Computed values

- Ge4Se3S (P-1, #2), Ru-for-Ge substitution (Ru_Ge), ordered alloy, 2i site coordinated by 1 S and 2 Se, mean distance 2.53 Å: HSE06 distance from the Ru atom to its nearest neighbour, S (charge 0) 2.42 Å, displacement of the Ru atom from the lattice site (charge 0) 0.94 Å, distance from the Ru atom to its nearest neighbour, S (charge -1) 2.44 Å, displacement of the Ru atom from the lattice site (charge -1) 0.93 Å, distance from the Ru atom to its nearest neighbour, Ge (charge -2) 2.40 Å, displacement of the Ru atom from the lattice site (charge -2) 0.91 Å